Calculated properties

Crystal  Case  Functional  Remark  Final kinetic energy of the scattered Ar atom [eV]  Scattered Ar energy normalized to its incident energy [%]
graphite(0001) surface  one impact of a neutral 5 eV Ar atom, θ_i = 45° from the normal, impact parameters b_1 = 2.00 Å and b_2 = 1.01 Å (both top-layer C), T_s = 0 K  r2SCAN molecular dynamics  not checked against measurements; the total energy wasn't well conserved; one trajectory, not a mean  2.77  55.4